First-principles data

compound	symmetry	method	result
Nb5B2As	I4/mcm	r²SCAN	electron occupation of the 4d subshell per niobium atom 4.2; DOS-weighted average of E − E_F over occupied Nb 4d states -2.66 eV; electron occupation of the 2p subshell per boron atom 2.5; DOS-weighted average of E − E_F over occupied B 2p states -3.48 eV; electron occupation of the 4s subshell per arsenic atom 1.4; DOS-weighted average of E − E_F over occupied As 4s states -12.73 eV
Au₂SnY	Fm3̄m, no. 225	r²SCAN	electron occupation of the 4d subshell per yttrium atom 2.2; DOS-weighted average of E − E_F over occupied Y 4d states -3.25 eV; electron occupation of the 5d subshell per gold atom 9.6; DOS-weighted average of E − E_F over occupied Au 5d states -5.03 eV; electron occupation of the 5s subshell per tin atom 1.6; DOS-weighted average of E − E_F over occupied Sn 5s states -7.58 eV